Formula  Space group  Case  Functional  Remark  Result  observed
LaCeCu2Ge2  #187  -  GGA-PBEsol  -  DOS spin polarization near EF 40.06 %; largest on-site spin moment 0.491 μ_B  -
NaInSe2  #122  -  HSE  -  calculated VBM–CBM gap 2.43 eV  -
ZrSiSe4  #141  -  r²SCAN  -  compression modulus 71 GPa  -
ordered In0.4Al0.6N  #12  -1% biaxial strain in the (001) plane  HSE  -  calculated VBM–CBM gap 3.29 eV  -
W2MnPtNi2  #99  -  PET-OMat-S (machine-learned potential)  -  average volume per atom 13.3 Å^3/atom  -
PtHg4Cu3  #47  -  r²SCAN  -  mass density 14.84 g cm⁻³; avg. NN distance rNN 2.773 Å; a-axis length 3.538 Å; lattice constant b 4.321 Å; cell parameter along the c axis 8.693 Å; average nearest-neighbor distance at the 12-coordinate Hg site 2.887 Å  -
Sn4Hg2S3Te3  Pm  -  DFT-LDA  doubtful: it includes the strain energy of another functional's geometry  ΔEf -0.31 eV atom⁻¹  -
Cs2AgAuSe2  #187  -  WC  -  C44 15.13 GPa; νH 0.286; longitudinal wave velocity of the polycrystalline aggregate 2.984 km s⁻¹; transverse sound velocity vt of the polycrystalline aggregate 1.634 km s⁻¹; θD from elastic constants 171.8 K  -
FeCoPd6  #123  at 5 GPa  r²SCAN  -  density of electronic states g(E) within roughly 0.2 eV on either side of the Fermi level 0.717 states/eV per atom; DOS spin polarization near EF -51.31 %; largest on-site spin moment 3.463 μ_B  -
YbCu2  #227  -  r²SCAN-L  -  ΔEf -0.26 eV atom⁻¹  -
CO2  #60  at 0.5 GPa  HSE06+BSE  -  Eb (lowest direct exciton) 4.407 eV; 589 nm refractive index with excitonic contributions included 1.517  CO2 (solid, Pa-3) at ambient pressure: refractive index 1.41 (at 589 nm)
CsRbH2Cl4  I422  at 1 GPa  GGA-PBEsol  -  hole effective mass (harmonic mean over directions) 1.191 m0  -